We ran r2SCAN + one-dimensional multiphonon theory with HSE06 coupling on a complex of a substitutional S dopant and Ni at an interstitial site (S_Si–Ni_i) in c-Si (M_tot = 1 μ_B at q = +1, M_tot = 0 μ_B at q = 0, metastable state at q = +1) (remark: it has rearranged away from the named sites; from an extrapolated curve; depends on where the coupling is taken; such values missed their lab check badly, and real capture can be far faster) and found that its direct NMP hole capture cross section, 300 K, charge state 0 is 6.7e-16 cm².
When an O atom (bonded to 1 Ga and 2 Zn; to 1 Ga and 3 Zn without the defect; 2.68 Å from the defect) at an O vacancy (charge +2; the missing O was bonded to 1 Ga and 2 Zn; nearest metals Zn at 2.6 Å, Zn at 2.8 Å, Zn at 2.9 Å, Ga at 2.9 Å and Ga at 3.5 Å) in InGaZnO4 in the amorphous state is calculated with DFT (r2SCAN) (remark: not checked against measurements; a learned potential made the glass; without the cell's charged background, about 0.2 eV higher per unit of positive charge; with the core hole its sign may differ), the initial-state O 1s core-level shift (CLS) from the mean O binding energy in the defect-free film is 0.31 eV and the initial-state contribution to the O 1s binding energy shift, referenced to the same atom with no defect present is -0.40 eV.